Computed values

crystal; theory; remark; formation energy [eV]
single Nb dopant in HfO2 at a relative chemical potential Δμ(O) of −4.5 eV; VASP (PBEsol, Makov-Payne); Fermi level 2 eV below the conduction edge; 0.0896